DFT results

According to r2SCAN+rVV10, the etch step (*N)2(*NH)Si(OH) + H2O(g) + NH3(g) → (*N)(*NH)Si(OH)2 + *NH + NH3(g) (H2O breaking the Si-N back bond (to *N), with NH3 as the proton's relay) on β-Si3N4(0001) with surface group densities of 6.0 nm⁻² for NH2 and 6.0 nm⁻² for NH (in-plane cell area of 1.50 nm²) has a HOMO level of the slab before the etch step (E_vac = 0) of -4.49 eV, a slab LUMO energy vs. vacuum before the reaction step of -0.58 eV, a top of the slab's occupied states relative to vacuum at the end of the step, with any evolved gas removed of -4.24 eV and a lowest unoccupied energy level of the slab relative to vacuum after the reaction step and removal of any gaseous product of -0.56 eV.
According to r2SCAN+rVV10, the reaction NH2(g) + H* → NH3(g) (abstraction by a radical) at a surface C atom on H-covered 4H-SiC(000-1) (0.98 nm² cell) (remark: its k-points omit Γ, so the gap may be too wide) has an E_HOMO (slab, vs. vacuum, before reaction) of -4.18 eV, an energy of the slab's lowest unoccupied state relative to the vacuum level before reaction of -0.94 eV and a top of the slab's occupied states referenced to vacuum after the step once any gaseous product has left of -4.28 eV.